First-principles data

| crystal | symmetry | case | theory | remark | result |
|---|---|---|---|---|---|
| 2H-WS₂ (P63/mmc) doped on the W site to Nb/(Nb + W) = 12.5% (2.3×10²¹ cm⁻³) | - | layered bulk crystal, periodic neutral dopants, pristine r2SCAN+rVV10 cell, no SOC | TASK on r²SCAN+rVV10 geometries | not checked against measurements | Fermi level below the valence band edge (undoped host with as many holes in jellium) 0.757 eV |
| adsorption system of Si₅H₁₂ on hydroxylated Al₂O₃(0001) (α phase), 15.3 bridging OH nm^-2 | - | undissociated, 0.73 molecules/nm² | HSE06-D3//r²SCAN+rVV10 | not checked against measurements | adsorption energy (negative if bound) -0.73 eV |
| NH₂ adsorbate on the Rh(111) slab with a pre-existing adlayer of 1.9 Cp rings/nm² | - | 1.57 nm² of surface per periodic cell | RPBE//rev-vdW-DF2 | the same calculation in rev-vdW-DF2 missed its lab check on clean surfaces | formation energy (against NH3(g) and H2(g)) 0.27 eV |
| Pb₄Pt | P4/nbm, no. 125 | geometry optimized at the r²SCAN level | LAK | - | ballistic conductance per area (across the (001) plane) 0.431 ×10¹⁵ S/m²; ballistic conductance per area (across the (100) plane) 0.431 ×10¹⁵ S/m²; ballistic conductance per area (across the (110) plane) 0.439 ×10¹⁵ S/m²; ballistic conductance per area (across the (101) plane) 0.454 ×10¹⁵ S/m²; ballistic conductance per area (across the (111) plane) 0.454 ×10¹⁵ S/m² |
| tetragonal P42/nmc HfO₂ with Te substituting 3.12% of the cations | - | relaxed lattice parameters and positions (zero stress), one Hf₃₁TeO₆₄ SQS, no configurational averaging | PBEsol | not checked against measurements; the tetragonal cell has distorted in this method | calculated band gap (counting any defect levels) 3.50 eV |
| Σ51 (551)[1-10] symmetric tilt grain boundary in rock-salt MgO | - | - | r2SCAN | not checked against measurements; a lower structure may exist | work of separation to the crystal's plain, relaxed faces 4.15 J/m² |
| α-quartz silicon dioxide | - | Si-site Ir (Ir_Si), charge -3, spin 1, about C1 symmetry, nucleus: Si with 4 O at 1.56 to 1.65 Å, 3.36 Å from the atom with the most spin | r²SCAN on HSE06 geometries | the ground state is unsure | net spin on the atom (in its Voronoi cell) 0.012 electrons |
| clean Pt(111) | - | reaction HfCl4 → HfCl3* + Cl* at a full inhibitor layer of trimethoxy(propyl)silane (bound by Si(nPr)(OMe)3 → SiC6H15O3* + ½ H2; 1.8 per nm²), cell footprint 1.67 nm² | optB88-vdW//r²SCAN+rVV10 | not checked against measurements; the top may be a constrained point on the way into the layer | transition-state energy (relative to the separated reactants) -0.68 eV; shift of the transition-state energy by the inhibitor (inhibited less uninhibited surface, each at its best site) 0.55 eV |
| the reaction Ru(dmbd)(CO)3* → Ru(CH3C(CH)C(CH2)CH3)(CO)3* + H* on Ru(0001) precovered with 7.5 NH per nm² | - | 1.59 nm² cell, dmbd: 2,3-dimethylbutadiene | optB88-vdW//rev-vdW-DF2 | the same calculation in rev-vdW-DF2 missed its lab check on clean surfaces' barriers | activation barrier from the adsorbed reactant 1.05 eV; energy of the transition state relative to the gas-phase reactant -1.70 eV |
| gas-phase reaction [LaBr3]2 → 2 LaBr3 | - | - | a collision-limit estimate on r²SCAN-D4//PBE0-D3(BJ) | not checked against measurements | log10 of an upper bound on the high-pressure rate constant in s⁻¹ (200 °C) -1.5; log10 of an upper bound on the high-pressure rate constant in s⁻¹ (300 °C) 2.1; log10 of an upper bound on the high-pressure rate constant in s⁻¹ (400 °C) 4.6 |
| MoO₂Cl₂ on O-precovered Mo(110) (6.2 O/nm²) | - | 1.12 nm² of surface per periodic cell | rev-vdW-DF2 | the layer rearranges into a higher form than its reference, and a lower one may exist; an adsorbed state may be short-lived; it may split as it lands | shortest bond from adsorbate Mo to surface Mo 2.31 Å; shortest bond from adsorbate Cl to surface Mo 2.57 Å; shortest bond from adsorbate O to surface Mo 2.09 Å; longest Mo-Cl bond length within the adsorbate 2.55 Å; longest Mo-O bond length within the adsorbate 2.11 Å |
| gaseous PMe3 | - | name: trimethylphosphine | r²SCAN-D4//ωB97X-D3(BJ) | this method's mean absolute error is over its lab check's limit | vertical ionization energy 8.29 eV |
| molybdenum disilicide | I4/mmm, no. 139 | Au diffusion by exchange with a vacancy, Si-site substitutional–vacancy pair, vacancy also on the Si site | r2SCAN | - | Bader charge of Au (at the transition state) -1.02 e; magnetic moment of Au (at the transition state) 0.0 μB; relaxation volume (at the transition state) 7.5 Å³; shortest Au-Si distance (at the transition state) 2.50 Å; shortest Au-Mo distance (at the transition state) 2.70 Å |
| bare W(110) | - | reaction Mo(NtBu)2(NMe2)2 → Mo(NtBu)2(NMe2)* + NMe2* (Mo(NtBu)2(NMe2)2 = bis(tert-butylimido)bis(dimethylamido)molybdenum) at a full inhibitor layer of butanethiol (bound by BuSH → C4H9* + S* + ½ H2; 2.7 per nm²), less one molecule per cell,, 1.48 nm² cell | r²SCAN+rVV10 | - | Bader charge of the reacting Mo atom at the transition state 2.05 e; Bader charge of the reacting N atom at the transition state -1.21 e |
| wurtzite Al₀.₇₅Sc₀.₂₅N containing 16.7 at.% yttrium relative to total cations | - | (0001) layer under equibiaxial strain of -1%, one Al₂₈Sc₁₂Y₈N₄₈ special quasi-random cell, domain-wall-free polarity inversion through the h-BN-like layered structure | PBEsol | not checked against measurements | switching barrier 246.5 meV per formula unit; energy of the reversed state relative to the start, with the dopants left in place -2.4 meV per formula unit |
| gas-phase protolysis MoH2Cp2 + CH3OH → MoH2(CH3O)Cp + CpH | - | - | PW6B95-D3(BJ)//ωB97X-D3(BJ) | the same calculation in ωB97M-V missed its lab check on activation energies | activation enthalpy at 298 K (from separated reactants, singlet path) 169.9 kJ/mol |
| AlZr | Cmcm, no. 63 | single Zr self-diffusion hop by the vacancy mechanism, jump distance 4.08 Å, fractional displacement (0, 0.32, 0.5) | r²SCAN + a wind-force scattering model | this method missed its lab check; its sign is often wrong in transition metals | electron-wind coefficient K, the wind's effective charge times the resistivity (negative if pushed along the electron flow) (current along the jump) -211 μΩ cm; electron-wind coefficient K, the wind's effective charge times the resistivity (negative if pushed along the electron flow) (current along b) -195 μΩ cm; electron-wind coefficient K, the wind's effective charge times the resistivity (negative if pushed along the electron flow) (current along c) -255 μΩ cm |
| α-stannous oxide | P4/nmm, no. 129 | Sn-site Ti (Ti_Sn), Δμ_i = 0 for all elements, relative to the elemental phases | rev-vdW-DF2 with HSE06 band edges | an unsure finite-size correction; not checked against measurements | formation energy with Fermi level in mid gap -1.76 eV; most stable charge with Fermi level in mid gap 1 e |
| Ni3Sb | Pmmn | with the a axis shorter than b | HSE06 | not checked against measurements; this method has a lower state, which isn't used | product ρλ of resistivity and mean free path (constant mean free path, along a) 6.73 ×10⁻¹⁶ Ω m²; product ρλ of resistivity and mean free path (constant mean free path, along b) 11.4 ×10⁻¹⁶ Ω m²; product ρλ of resistivity and mean free path (constant mean free path, along c) 8.51 ×10⁻¹⁶ Ω m²; product ρλ of resistivity and mean free path (constant mean free path, averaged over directions) 8.47 ×10⁻¹⁶ Ω m² |
| pair of neutral Br and La atoms in vacuum | - | lowest-energy spin-unrestricted solution found | scalar-relativistic r²SCAN | - | net number of unpaired spins (1.5 Å apart) 2; net number of unpaired spins (1.6 Å apart) 2; net number of unpaired spins (1.8 Å apart) 2; net number of unpaired spins (2 Å apart) 2; net number of unpaired spins (2.2 Å apart) 2; net number of unpaired spins (2.4 Å apart) 2 |
| amorphous Ga-Zn-O with Ga:Zn = 2:1 | - | O atom (bonded to 1 Ga and 2 Zn at 1.81 to 2.01 Å), pristine, quenched model 2 | LAK on r²SCAN geometries | such values missed their lab check; a learned potential made the glass | quadrupole coupling C_Q of ¹⁷O 3.10 MHz |
| amorphous InGaZnO₄ with a low mass density of 5.24 g cm⁻³ | - | O atom (bonded to 2 Ga and 2 Zn; 3.66 Å from the defect) at interstitial H (charge -1; as a hydroxyl; nearest metals Ga at 2.5 Å, Zn at 2.5 Å, In at 2.7 Å, Zn at 3.0 Å and In at 3.1 Å) | LAK on r²SCAN geometries | such values missed their lab check; a learned potential made the glass; it may ionize in a larger cell; metals trap two of the electrons, and in HSE06 such forms are almost never as stable as charge +1; includes a lasting rearrangement of the glass | quadrupole coupling C_Q of ¹⁷O -3.26 MHz |
| AlCu | C2/m, no. 12 | Cu on the Al site (Cu_Al), Al(4i) site with d_NN = 2.50 Å (to Cu), cell angle β = 125° | RPBE + dilute-defect thermodynamics | not checked against measurements | effective formation energy at low temperature (stoichiometric crystal) 0.83 eV |
| Y,Ga-codoped m-ZrO₂ (P21/c), 6.25% Y and 6.25% Ga per cation site, compensating V_O on 3.12% of O sites | - | relaxed lattice parameters and positions (zero stress), one Zr₂₈Y₂Ga₂O₆₂ SQS, no configurational averaging | LDA | not checked against measurements | mean optical permittivity 5.12 |